When Ag<sub>2</sub>NaSbBr<sub>6</sub> [R3] is calculated with r²SCAN, the calculated widest gap in the density of states around E<sub>F</sub> is 2.644 eV and the calculated electronic gap between occupied and empty levels is 2.644 eV.
When a neutral Zn vacancy in SrAu2ZnSn [I-4m2] (25-atom cell, from the pure elements) is calculated with r2SCAN+SOC (remark: doubtful: it includes the strain energy of another functional's geometry), the formation energy is 0.59 eV.
We ran HSE on a (001)-cut slab of Ga<sub>2</sub>V<sub>2</sub>Nb (film thickness ca. 10 Å, Miller indices {110} referred to the underlying tetragonal lattice) and found that its calculated E<sub>g</sub> is 0.00 eV.
We ran GGA-PBEsol on the (111) In<sub>2</sub>Ni<sub>6</sub>C surface [Fm-3m] (slab thickness = 17.3 Å) and found that its mean density of states in a window of roughly ±0.2 eV centred on E<sub>F</sub> is 0.608 states/eV per atom.
When SnPt<sub>5</sub> [Cmmm] is calculated with PET-OMAD-S (machine-learned potential), the lowest zone-center optical phonon frequency (negative if imaginary) is 88.44 1/cm.
We ran HSE on a neutral Cr-on-Rh antisite defect in RhIr<sub>2</sub>Cr [I-4m2] (32 atoms/cell) and found that its mean density of states in a window of roughly ±0.4 eV centred on E<sub>F</sub> is 0.621 states/eV per atom, its spin polarization around the Fermi energy is 20.71 % and its largest local magnetic moment (spin contribution) is 3.179 Bohr magnetons.
When HfTa2Nb2 [R-3m] is calculated with r²SCAN, the mean atomic volume is 18.7 A^3/atom.
When a Sn-for-Sb substitution (6-fold site) in V<sub>3</sub>CaSb<sub>4</sub> [Fmmm] (1/16 substitution) is calculated with r²SCAN, the substitution energy E<sub>sub</sub> is -0.15 eV.
We ran r²SCAN on a neutral vacancy on the Ag sublattice in AgTeF<sub>6</sub> [Fm-3m] (32 atoms/cell) and found that its mean density of states in a window of roughly ±0.4 eV centred on E<sub>F</sub> is 0.195 states/eV per atom.
When the neutral H interstitial in CuYS<sub>2</sub> [P2<sub>1</sub>/c] (32 atoms per supercell, pure elements as reference) is calculated with mBEEF (remark: doubtful: it includes the strain energy of another functional's geometry), the formation energy is 1.42 eV.
We ran HSE on Pb substituting for Zn in stannite Cu2ZnGeS4 [I-42m] (1 in 4) (remark: doubtful: it includes the strain energy of another functional's geometry) and found that its substitution energy E<sub>sub</sub> is 2.08 eV.
We ran r²SCAN on the (10-10) Al<sub>2</sub>AgAu<sub>2</sub>Mg surface [P-3m1] (slab thickness = 7.8 Å) (remark: doubtful) and found that its work function is 4.49 eV.